Calculated properties

- SiCO glass without hydrogen (carbon content 9 at.%, represented by Si₄₂C₁₀O₆₄), reaction Si-O + HBr → Si-Br + H-O of one molecule with one Si-O bond, mean from a sample of 3 typical bonds: r2SCAN on r2SCAN+rVV10 geometries (remark: the same calculation in r2SCAN+rVV10 missed its lab check on reaction energies; the glass is a bond-switching model; at some sites the attacked bond doesn't fully break) reaction energy relative to the gas-phase molecule and the pristine glass (negative = exothermic) 1.67 eV
- P2O5-SiO2 glass with an atomic ratio Si:P of 8:1 (model composition Si₃₂P₄O₇₄), reaction P=O + H2 → P(H)-OH of one molecule with one P=O bond, at one 1.45 Å bond chosen for a low-energy saddle point, where the P under attack has 4 O neighbours and the O of the double bond has 1 P: rev-vdW-DF2 on r2SCAN+rVV10 geometries (remark: the same calculation in r2SCAN+rVV10 missed its lab check on reaction energies; the glass is a bond-switching model) reaction energy relative to the gas-phase molecule and the pristine glass (negative = exothermic) 0.52 eV